Calculations on a B dopant on an Al site (BAl) in rhombohedral AlLaO₃ with hybrid DFT (HSE06) (remark: this charge state isn't settled) yield a minimum B–O interatomic distance in charge state +4 of 1.45 angstrom, a distance of the B atom from the lattice site, charge +4 of 0.61 angstrom, a minimum B–O interatomic distance in charge state +2 of 1.46 angstrom, a distance of the B atom from the lattice site, charge +2 of 0.68 angstrom, a minimum B–O interatomic distance in charge state 0 of 1.39 angstrom and a distance of the B atom from the lattice site, charge 0 of 0.90 angstrom.